According to r2SCAN, Pt₃O₄ [Pm3̄n, No. 223] (uniaxially strained by -1% along [001]) (remark: doubtful) has a N(E) within ~0.4 eV of EF of 0.616 states/eV per atom.